trigonal Mo1 Te8 V1 W2 [P3m1, No. 156], $\mathrm{Bi_{Te}}$ (site 3 of 8), substitution level 1/24
functional: rVV10
remark: doubtful: the moment doesn't fit the electron count, so bands are partly filled on this k-mesh
net spin moment of the cell: 3.894 μB
largest spin moment on one atom: 1.231 μB

orthorhombic zinc oxide (ZnO) [Pbca, No. 61], (010) face, d$_{slab}$ = 9.6 Å
functional: r2SCAN
ionization potential: 6.1 eV
observed: ZnO (P63mc): ionisation energy = 7.82 eV (photothreshold)

tetragonal Cu1 Pd1 Sc2 [P4/mmm, No. 123]
functional: PET-OMAD-S (machine-learned potential)
volume: 17 Å³/atom

cubic Pd13 Te3 [Fd$\bar{3}$m, No. 227], $\mathrm{In_{Pd}}$ (next to 10 Pd and 4 Te), substitution level 1/26
functional: r²SCAN+SOC
density of states within about 0.4 eV of the Fermi level: 0.560 states/eV per atom

Zr3Pd4Sb4 [I-42m], neutral Zr vacancy (site 1 of 2), 33-atom cell, from the pure elements
functional: r²SCAN+D3(BJ)
remark: doubtful: it includes the strain energy of another functional's geometry
formation energy: 4.5 eV

Zr [Fm-3m], Hf substituting for Zr, 1 in 27
functional: PBEsol
density of states within about 0.4 eV of the Fermi level: 1.396 states/eV per atom

Mn2Bi3, (0001) film, about 9 Å thick
functional: AM05
magnetic moment: 1.3 μB/atom

Mo1 Se1 Te3 W1, atomically thin sheet
functional: r2SCAN
remark: doubtful
ionization potential: 5.2 eV

triclinic Cs2 H1 Sb1 Sn1 [P$\bar{1}$, No. 2], neutral $\mathrm{V_{Cs}}$ (15-fold site), 30-atom supercell, elemental reference states
functional: HSE06
remark: doubtful: it includes the strain energy of another functional's geometry
formation energy: 1.8 eV

Nb6FeSn [Pm-3], Al substituting for Sn, 1 in 4
functional: PBEsol+DMFT
largest lasting moment of a d shell in the paramagnet: 0.702 μB
largest instantaneous moment of a d shell: 2.057 μB

orthorhombic Nb1 Ni1 Si1(001) slab [Pnma, No. 62], d$_{slab}$ = 7.0 Å
functional: SG4
calculated band gap: 0.0 eV

tetragonal Mg1 Mn1 Pd14 [P4/mmm, No. 123], neutral $\mathrm{V_{Pd}}$ (site 5 of 5), supercell of 32 atoms
functional: r²SCAN+rVV10
remark: doubtful
net spin moment of the cell: 13.93 μB